Computed values

According to LAK ΔSCF on r2SCAN geometries, a Ga atom (neighbours O at 1.81, 1.88 and 1.93 Å; H at 1.53 Å; nearest metal Zn at 2.77 Å; 1.53 Å from the defect) at an O vacancy holding two H (charge 0; as two H on metals; the missing O was bonded to 2 In and 1 Zn; nearest metals In at 2.0 Å, In at 2.1 Å, Zn at 2.2 Å, Ga at 2.9 Å and Zn at 3.3 Å) in amorphous InGaZnO4 quenched at 3 K/ps (remark: not checked against measurements; a learned potential made the glass) has a core-level Ga 2p binding-energy shift (relative to its element's mean in the defect-free film) of -0.02 eV. At the r2SCAN ΔSCF level, a Ga atom (neighbours O at 1.83, 1.83, 1.92 and 2.02 Å; nearest metal Zn at 2.89 Å; 2.49 Å from the defect) at an O vacancy (charge +2; the missing O was bonded to 1 In and 3 Ga; nearest metals Ga at 2.2 Å, In at 2.3 Å, Ga at 2.5 Å, Ga at 2.6 Å and Ga at 3.0 Å) in amorphous In-Ga-Zn-O (In:Ga:Zn = 1:3:2) (remark: not checked against measurements; a learned potential made the glass; without the cell's charged background, about 0.2 eV higher per unit of positive charge) shows a core-level Ga 2p binding-energy shift (relative to its element's mean in the defect-free film) of 0.55 eV. At the r2SCAN ΔSCF level, a Ti dopant on a Ga site in beta-gallium sesquioxide (charge +1, on the Ga site with 6 O at 1.94 to 2.08 Å, atom: Ga with 4 O at 1.82 to 1.87 Å, 3.3 Å from the defect) (remark: such values missed their lab check, which had only other elements) shows a core-level Ga 2p binding-energy shift (relative to the same site in the perfect crystal) of 0.49 eV, a core-level Ga 2p binding-energy shift (relative to the mean over Ga's sites in the perfect crystal) of 0.53 eV, an initial-state part of the Ga 2p shift (relative to the same site in the perfect crystal) of 0.53 eV and a final-state (screening) part of the Ga 2p shift (relative to the same site in the perfect crystal) of -0.04 eV. According to r2SCAN ΔSCF, the P–F complex (P_N–F_i) in wurtzite gallium mononitride (charge +1, atom: Ga with 4 N at 1.89 to 2.42 Å and 1 F at 1.94 Å, 1.9 Å from the defect) (remark: such values missed their lab check, which had only other elements) has a core-level Ga 2p binding-energy shift (relative to the perfect crystal) of 1.00 eV, an initial-state part of the Ga 2p shift (relative to the perfect crystal) of 0.95 eV and a final-state (screening) part of the Ga 2p shift (relative to the perfect crystal) of 0.05 eV. According to r2SCAN ΔSCF, a Ga atom (neighbours O at 1.79, 1.83, 1.92, 1.99 and 2.12 Å; nearest metal Ga at 2.88 Å; 2.44 Å from the defect) at interstitial H (charge +1; as a hydroxyl; nearest metals Ga at 2.4 Å, In at 2.6 Å, Ga at 2.9 Å, In at 3.0 Å and In at 3.2 Å) in amorphous ternary oxide containing indium and gallium in a mole ratio of 1 to 1 (remark: not checked against measurements; a learned potential made the glass; without the cell's charged background, about 0.2 eV higher per unit of positive charge) has a core-level Ga 2p binding-energy shift (relative to its element's mean in the defect-free film) of 0.14 eV. At the r2SCAN ΔSCF level, the nearest metal to an H on metal at an O vacancy holding one H (charge +1) in amorphous In-Ga-Zn oxide (In:Ga:Zn = 1:4:1) (remark: not checked against measurements; a learned potential made the glass; without the cell's charged background, about 0.2 eV higher per unit of positive charge) shows a core-level Ga 2p binding-energy shift (relative to its element's mean in the defect-free film, mean over 5 sites where that is Ga) of 0.07 eV, a core-level Ga 2p binding-energy shift (relative to its element's mean in the defect-free film, lowest of 5 sites where that is Ga) of -0.32 eV and a core-level Ga 2p binding-energy shift (relative to its element's mean in the defect-free film, highest of 5 sites where that is Ga) of 0.66 eV. According to HSE06 ΔSCF, a Ga atom (bonded to 4 O at 1.83 to 1.90 Å; 5.6 Å into the amorphous InGa3Zn2O8 from the interface) in a stack of amorphous Al2O3 on amorphous InGa3Zn2O8 (remark: atoms' shifts narrowly missed their lab check; one small model of the interface) has a core-level Ga 2p binding-energy shift (relative to the mean line inside the amorphous InGa3Zn2O8) of 0.24 eV.